| Crystal | Symmetry | System | Theory | Remark | Result | lab value |
|---|---|---|---|---|---|---|
| amorphous In-Ga-Zn oxide (In:Ga:Zn = 4:2:3) | - | hydroxyl's H at an O vacancy holding two H (charge +2) | LAK on r²SCAN geometries | such values missed their lab check, which had only other elements; a learned potential made the glass | mean abs(C_Q) for ²H over 6 sites 0.240 MHz; magnitude of the ²H NQCC C_Q, lowest of 6 sites 0.120 MHz; maximum magnitude of the ²H quadrupolar coupling constant C_Q over 6 sites 0.291 MHz; ²H NQCC (C_Q) magnitude scatter (1σ, N = 6 sites) 0.068 MHz | - |
| a free-standing (010) film of 3 cation layers cut from polar orthorhombic (Pca21) HfO2 | - | polar axis c, bare | r²SCAN+rVV10 | not checked against measurements | total energy of the corresponding bulk phase relative to the bulk m-phase (P21/c) 44.8 meV per cation | - |
| dimerized Si(100) (2×1) carrying 3.4 Cl atoms/nm² on former H sites of an adlayer of one H per dimer atom | - | recoil ejection of Cl from the surface, primary knock-on atom Cl in the topmost position, 1 Cl–Si bond to the slab, directed along the normal toward vacuum, 1.18 nm² cell, 0 K | r²SCAN molecular dynamics | not checked against measurements | estimated outward kinetic energy of the ejected Cl atom after a recoil of 5.028 eV 0.11 eV; estimated outward kinetic energy of the ejected Cl atom after a recoil of 6.065 eV 1.40 eV | - |
| the reaction hfac* + CH3CH2OH* → Hhfac* + CH3CH2O* on Rh(111) | - | Hhfac: hexafluoroacetylacetone (enol), hfac: hexafluoroacetylacetonate | rev-vdW-DF2 | this method missed its lab check; a lower minimum lies just before the saddle | Ea relative to separately adsorbed reactants 0.08 eV | - |
| the aqueous cleavage of the Ge-F bond of [GeF4-F]⁻ by OH⁻ | - | 3 further explicit waters, etchant at 1 mol/L, associative path | r²SCAN-D4/SMD//B3LYP-D4 | this method missed its lab check; the change with temperature is unreliable; continuum solvation is poor at so high a charge | log10(k_Eyring/s⁻¹) per bond at 80 °C with 1 mol/L etchant 4.1 | - |
| interstitial O in amorphous In-Ga-Zn oxide (In:Ga:Zn = 3:2:1) | - | at a site where it rests at charge 0 as a peroxide ion, with O bonded to In at 2.10 Å, In at 2.12 Å, and O bonded to Zn at 2.18 Å, In at 2.21 Å, Fermi level at the conduction band minimum, against ½O2 | HSE06 (relaxed in HSE06) | a learned potential made the glass; not checked against measurements, and a related check on crystals missed; one site in one model; a lower form of another sort isn't counted | energy of formation for charge state -1 0.40 eV | - |
| In_Ta in TaSi2(10-12) (Si-terminated, site depth 3.3 Å) | - | - | RPBE on rescaled rev-vdW-DF2 geometries | the same calculation in rev-vdW-DF2 missed its lab check on pure metals | substitution energy E_sub with InH3 gas minus 3/2 H2 as the In reservoir and solid Ta as the Ta reservoir 2.29 eV; energy change on moving the impurity to this site from an equivalent site 4.2 Å below the surface -0.46 eV | - |
| platinum monosilicide | Pnma, no. 62 | (111) face, outer planes as cut: Pt/Pt/Si/Pt at depths of 0.0/0.3/1.1/1.4 Å, axes: 5.7 × 3.6 × 6.0 Å | RPBE//rev-vdW-DF2 | not checked against measurements | work function 4.74 eV | PtSi (Pnma): work function = 4.97 eV |
| amorphous SiOCN with 11% H (modelled as Si40O40N18C10H14) | - | one triplet O2 molecule, at one cell's lowest site, centred 2.95 Å from the nearest atom of the undisturbed glass, closest contact O to H 2.54 Å | r²SCAN+rVV10 | not checked against measurements; the glass is a bond-switching model; the search can miss sites where the gas takes an electron or reacts | gas insertion energy E_ins (w.r.t. the free gas, negative for binding) -0.30 eV; ΔZPE of dissolution 0.02 eV | - |
| the bcc Mo(001) / 15.1 O atoms per nm² / bcc Mo(001) junction | - | listed from the bottom up, close-packed rows parallel | r²SCAN + Landauer transport | this method missed its lab check on sharp joins of pure metals; an idealized interface; it has moments that may be an artifact; a lower structure may exist | AR 2.32 fΩ m²; electron reflection coefficient R (mean) 74.3 %; ballistic Landauer conductance per unit area 0.3198 ×10¹⁵ S/m² | - |
| low-density a-InGaZnO4 model with ρ = 4.75 g·cm⁻³ | - | O atom (bonded to 1 In, 1 Ga and 1 Zn; 2.82 Å from the defect) at an O vacancy (charge 0; the missing O was bonded to 2 In and 1 Ga; nearest metals In at 1.7 Å, Ga at 1.7 Å, In at 1.8 Å, Zn at 3.4 Å and In at 3.8 Å) | LAK on r²SCAN geometries | such values missed their lab check; a learned potential made the glass | ¹⁷O quadrupolar coupling constant C_Q 4.79 MHz | - |
| monoclinic P21/c Hf0.5Zr0.5O2 with 3.12% cation-site Sr doping and 1.56% of O sites vacant for charge compensation | - | polar-phase (111) in-plane lattice, ε∥ = +3%, this phase in its lowest-energy epitaxial orientation, single quasirandom Zr16Hf15SrO63 supercell | r²SCAN+rVV10 | not checked against measurements | mean static dielectric constant at fixed strain 19.9; clamped static out-of-plane κ for a long axis about 55° and a 2-fold axis about 55° to the film normal, the normal lying in the obtuse angle 20.5; mean optical dielectric constant 4.80; minimum principal static dielectric constant (clamped, constant strain) 16.5; median principal value of the static relative permittivity tensor, constant strain 20.9; highest principal component of the static clamped-strain permittivity 22.3 | - |
| ordered Hf0.5Zr0.5O2 | Pc, no. 7 | N-on-O substitution next to a N-on-O substitution (NO–NO), polar orthorhombic phase, Hf and Zr in alternate (001) planes, charge +4, at a 4-fold site of O, C1 symmetry, local vibrational mode: the only one, mainly a stretch of N-N | r2SCAN | - | fraction of the mode's kinetic energy on one of the two N atoms of the defect 0.51; fraction of the mode's kinetic energy on the other of the two defect N atoms 0.49 | - |
| amorphous SiO2 with 4.1 OH per nm² | - | bis(diethylamino)silane adsorbed on a full inhibitor layer of (dimethylamino)trimethylsilane (bound by SiMe3(NMe2) + H* → SiC3H9* + C2H7N; 2.8 per nm²), 1.45 nm² cell | r²SCAN+rVV10 | one patch of a glass that a learned potential made; the slab has a lower form | Q_Bader(adsorbate) 0.00 e | - |
| gas-phase reaction MoOF4 + SiH3OH → MoO(OSiH3)F3 + HF | - | second reactant: a molecular model of a lone silanol, in its smallest model; surface modeled: silica | ωB97X-D3(BJ) | - | molar reaction entropy ΔrS at T = 298 K and p = 1 bar -3.7 J/(mol K); ΔZPVE from reactants to products -4.5 kJ mol⁻¹ | - |
| ZrO2 | P42/nmc | Na on Zr's site | r2SCAN | the spin is unsure; this charge state isn't settled | m_loc(Na), q = +3, PAW-sphere projection 0.00 μB | - |
| first transition state in the aqueous cleavage of the Si-N bond of Si(NHSiH3)F2-NHSiH3 (a cluster model of silicon nitride) by HF with H3O⁺ | - | 3 further explicit waters, etchant at 1 mol/L, its parts already together, associative path; at this point: Si-F forms and H transfer | ωB97M-V/SMD//B3LYP-D4 | a structure keeps a stray imaginary mode | Wiberg index of the scissile Si–N bond to the leaving group 0.74; IAO-derived charge of the silicon center 1.93 e; IAO-derived partial atomic charge on the N being displaced -1.17 e; Wiberg bond index of the forming Si–F bond 0.14 | - |
| a-Si3N4 with an areal density of 4.3 per nm² for NH2 and 4.3 per nm² for NH | - | reaction Ru(PhEt)(Et-chd) → Ru(PhEt)* + Et-chd (Ru(PhEt)(Et-chd) = (1-ethyl-1,4-cyclohexadiene)(ethylbenzene)ruthenium) at a full inhibitor layer of butanal (bound by butanal → C4H8O*; 0.9 per nm²), 10 Pa gas pressure, 1.16 nm² cell | transition-state theory on rev-vdW-DF2//r²SCAN+rVV10 | not checked against measurements; from a constrained structure, not a true saddle; its edge-sharing tetrahedra may be unusually reactive; one patch of a glass that a learned potential made; the slab has a lower form; with estimated vibrations | lg(r_net / s⁻¹) per site, competing pathways excluded, T = 150 °C -17.4; lg(r_net / s⁻¹) per site, competing pathways excluded, T = 250 °C -13.1; lg(r_net / s⁻¹) per site, competing pathways excluded, T = 350 °C -10.1 | - |
| a vacancy of Ge in free-standing monolayer GeS (puckered) | - | - | dielectric-dependent range-separated hybrid r²SCAN | such values missed their lab check | (0/+1) charge transition level above the VBM 0.47 eV; (0/+1) charge transition level below the CBM 2.99 eV; ε(+1/0) vs. vacuum -5.67 eV; (-2/0) charge transition level above the VBM 2.10 eV; (-2/0) charge transition level below the CBM 1.36 eV; ε(0/-2) vs. vacuum -4.05 eV | - |
| reaction AlH(N(CH3)2)2* → AlH(N(CH3)2)* + N(CH3)2* on Al-terminated Al3Ti(110) | - | - | optB88-vdW//rev-vdW-DF2 | this method puts whole depositions too far uphill | ΔrE for separately adsorbed species 0.22 eV | - |
| amorphous Al2O3 with 7.2 OH per nm² | - | reaction O-[C3H9Si]* + MoCp2H2 → O-MoH(C5H5)2* + [C3H9Si]H (MoCp2H2 = bis(cyclopentadienyl)dihydridomolybdenum) at a full inhibitor layer of (dimethylamino)trimethylsilane (bound by SiMe3(NMe2) + H* → SiC3H9* + C2H7N; 2.7 per nm²), less one molecule per cell,, 1.11 nm² cell | optB88-vdW//r²SCAN+rVV10 | not checked against measurements; one patch of a glass that a learned potential made; the slab has a lower form | E(adsorbed products) − E(separated reactants) 1.13 eV; reaction energy from the separated reactants to the separated products 1.18 eV | - |
| F on O's site in amorphous In-Ga-Zn oxide (In:Ga:Zn = 1:3:2) | - | at an O site originally bonded to Ga at 1.86 Å, Ga at 1.87 Å, Ga at 2.19 Å, In at 2.30 Å, Fermi level at the conduction band minimum, against ½F2 and ½O2 | DD-PBE0 | a learned potential made the glass; not checked against measurements; one site in one model; the ion has left its site, so it's more like an interstitial near a neutral vacancy | energy of formation for charge state -1 -0.35 eV | - |
| gas-phase dissociation MgH(tBu)⁻ → MgH + tBu⁻ | - | - | ωB97M-V//ωB97X-D3(BJ) | not checked against measurements | energy change on dissociation at 0 K 2.37 eV | - |
| organosilicate glass (SiCOH) with one methyl group to three Si (modelled as Si30C10O55H30) | - | one triplet O2 molecule, at one cell's lowest site, centred 2.71 Å from the nearest atom of the undisturbed glass, closest contact O to H 2.76 Å, at rest | r²SCAN+rVV10 | the glass is a bond-switching model; the search can miss sites where the gas takes an electron or reacts | harmonic vibrational frequency of the guest's highest mode with the glass atoms frozen 1640 cm-1; 2nd highest guest harmonic frequency in the frozen-host approximation 110 cm-1; ω_harm of the guest (3rd highest mode, fixed host) 70 cm-1; harmonic vibrational frequency of the guest's 4th highest mode with the glass atoms frozen 60 cm-1; harmonic vibrational frequency of the guest's 5th highest mode with the glass atoms frozen 30 cm-1 | - |